We ran GGA-PBEsol on the (110) surface of Ni2Cu (C2/c) (10.7 Å film) and found that its electron work function is 4.6 eV.
When a neutral vacant P site in B8 AlP (48-atom simulation cell) is calculated with r²SCAN, the density of electronic states g(E) within roughly 0.4 eV on either side of the Fermi level is 0.114 states/eV per atom.
When BaNiSi2 (P21/m) is calculated with HSE, the atomic volume is 20 Å^3/atom.
When YLuBi2O8 (C2) is calculated with LDA (remark: doubtful: it includes the strain energy of another functional's geometry), the heat of formation is -2.4 eV/atom.
When a neutral In-on-Nb antisite in a sheet of InNbO3 (30-atom cell) is calculated with r²SCAN (remark: doubtful: differences from other cells or methods may come from unequal k-meshes, smearings or other settings), the maximum atom-resolved spin moment is 0.112 Bohr magnetons.
We ran r²SCAN on Li at the Ga position in hexagonal Ba3Ga2Al3 (P63/mmc, no. 194) (1/8 substitution) and found that its cell parameter a is 5.986 angstrom, its lattice parameter c is 14.69 angstrom, its average distance from the impurity site to the 3 nearest atoms is 2.689 angstrom and its relative change in mean atomic volume is 1.049 %.
We ran HSE on Sb at the Si position (site 5 of 10) in monoclinic Si5C (Cm, no. 8) (Sb doping level: 10%) and found that its density of electronic states g(E) within roughly 0.4 eV on either side of the Fermi level is 0.153 states/eV per atom.
We ran r²SCAN on the (100) surface of Rh3Pd (I4/mmm) (5.7 Å film) and found that its electron work function is 5.0 eV.
When a sheet of HfZrSe3Te (C2/m) (2 layers) is calculated with PET-OMat-S+D3(BJ) (machine-learned potential), the cleaving energy is 0.4 J/m2.
We ran LDA on Br substituting for Te (site 1 of 7) in TiMo3STe7 (Pm) (1 in 14) and found that its substitution energy E_sub is -0.4 eV.
When Si at the Ge position (5-fold site) in orthorhombic LaCuNiGe2 (Cmme, no. 67) (1/12 substitution) is calculated with r2SCAN+SOC (remark: doubtful: it includes the strain energy of another functional's geometry), the substitution energy E_sub is 0.0 eV.
When Ni substituting for Al (site 1 of 2) in Ga3AlP4 (P3m1) (1 in 6) is calculated with HSE, the calculated widest DOS gap near the Fermi level EF is 0.661 eV, the calculated E_gap (HOMO-LUMO) is 0.554 eV, the net spin magnetisation per cell is 3 Bohr magnetons and the maximum atom-resolved spin moment is 1.455 Bohr magnetons.
We ran optB88-vdW on BaAuGe (P63/mmc) and found that its density of electronic states g(E) within roughly 0.4 eV on either side of the Fermi level is 0.740 states/eV per atom.
When tetragonal Ni9Ga2As (P4/mmm, no. 123) is calculated with PBEsol+DMFT, the largest lasting magnetic moment of any d shell in the paramagnetic regime is 0.161 Bohr magnetons and the highest instantaneous on-site magnetic moment of the d electrons is 1.015 Bohr magnetons.
When orthorhombic BaCaCdPAs (Cmc21, no. 36) is calculated with r²SCAN, the hole effective mass (harmonic mean over directions) is 0.439 m_e, the polycrystalline shear modulus in the Voigt-Reuss-Hill approximation is 29.18 GPa, the Hill Young's modulus EH is 72.23 GPa, the Poisson's ratio (Hill) is 0.238, the aggregate compressional wave velocity VP is 4.228 km s⁻¹ and the isotropic aggregate VS is 2.480 km s⁻¹.
When monoclinic La2CoRh3Pt6 (C2/m, no. 12) is calculated with SevenNet-0 (machine-learned potential) (remark: not the ground state), the isotropic aggregate VS is 1.951 km s⁻¹ and the elastic Debye temperature θD is 248.0 K.
When a (100)-oriented α-TeO2 surface (P41212, no. 92) (12.1 Å thin film) is calculated with r²SCAN, the E_vac − E_VBM is 6.0 eV.
When a two-dimensional structure of monoclinic AuPS2 (Pm, no. 6) (thickness 1 layer) is calculated with LDA, the calculated Eg (direct) is 0.861 eV.
We ran HSE on SrMg5Te5Se (Cm) and found that its heat of formation is -1.2 eV/atom.
When tetragonal Sc2Zn (I4/mmm, no. 139) is calculated with GGA-PBEsol, the elastic tensor component C13 is 55.86 GPa, the elastic tensor component C33 is 96.32 GPa, the elastic tensor component C44 is 62.10 GPa, the Poisson's ratio (Hill) is 0.251, the aggregate compressional wave velocity VP is 5.415 km s⁻¹ and the isotropic aggregate VS is 3.125 km s⁻¹.
We ran GGA-PBEsol on a (001)-oriented orthorhombic TiMoSi surface (Pnma, no. 62) (16.1 Å thin film) and found that its electron work function is 4.5 eV.
When rhombohedral MgZn3Ge2O8 (R-3m, no. 166) is calculated with HSE, the calculated E_gap is 3.6 eV.
We ran GGA-PBEsol on the (10-10) surface of MgPdF6 (R-3) (4.3 Å film) and found that its calculated E_gap is 0.5 eV.
We ran BEEF-vdW on the (110) surface of SrZnGa2 (Cmcm) (8.5 Å film) and found that its calculated E_gap is 0.0 eV.